HISS gives carbon substituting for oxygen near the interface of amorphous SiO<sub>2</sub> on amorphous InGaZnO<sub>4</sub> (6.4 Å from interface 2 on the amorphous InGaZnO<sub>4</sub> side) (remark: one site in one model; one charge is only metastable; includes a wider rearrangement of the stack; an unsure charge correction; the same calculation in HSE06 missed its lab check) a +4/+3 trap level above the valence band edge of amorphous InGaZnO<sub>4</sub> of 4.85 eV.
HSE06 predicts that an O vacancy with added N near the interface of amorphous Al2O3 on amorphous InGaZnO4 (0.2 Å into the amorphous InGaZnO4 from interface 1) (remark: one site in one model; one charge is only metastable; the glass itself may hold the carrier; the defect moves or rebonds away from this site; includes a wider rearrangement of the stack; its depth differs with its charge; this method missed its lab check) has a +4/+3 trap level above the valence band edge of amorphous InGaZnO<sub>4</sub> of 3.24 eV.